Calculated properties

* F-for-O substitution in the TiN(111)/a-HfO₂/TiN(111) stack (excess O: 5.2 nm⁻²), at interface 1, 1.9 Å away from the last atomic plane of the electrode, bonded to 1×Hf and 3×Ti, 8.6×10¹³ cm⁻²: HSE (remark: one site in one model; the defect moves or rebonds away from this site; includes a wider rearrangement of the stack; run without spin; not checked against measurements) formation energy with EF at the electrode Fermi level, relative to F₂ and O₂ molecules -1.35 eV
* O on N's site in a stack of monoclinic ZrO2(010) between TiN(001) electrodes with 5.5 more O per nm², in the interfacial atomic layer of the electrode at interface 1, 5 Ti nearest neighbours, areal density 9.2×10¹³ cm⁻²: LAK (remark: one site in one model; not checked against measurements) formation energy with EF at the electrode Fermi level, relative to O₂ and N₂ molecules -2.56 eV
* an O vacancy in a stack of orthorhombic Hf0.5Zr0.5O2 between TiN(111) electrodes, 4.4 Å from the electrode's outer plane at interface 1, in the orthorhombic Hf0.5Zr0.5O2, at a site bonded to 2 Hf + 1 Zr, 6.3×10¹³ per cm²: LAK (remark: one site in one model; far spins add noise; not checked against measurements) E_form (EF = electrode Fermi level, μ referenced to molecular O₂) 6.01 eV, O scavenging energy, site to electrode interstitial (negative if favorable) 7.52 eV, energy change on transferring O from this site to a pre-existing N vacancy in the gate metal (negative if favorable) 1.25 eV, energy to move O from this site to the nearer interface (negative if favorable) 0.18 eV